First-principles data

We ran DFT (PBEsol) on Sn2ZnO3 (space group C2/m, no. 12) and found that its calculated lowest direct bandgap is 1.637 eV.